DFT results

Calculations on Be2PN3 (Cc, monoclinic) with r²SCAN yield an E_form of -1.2 eV atom⁻¹.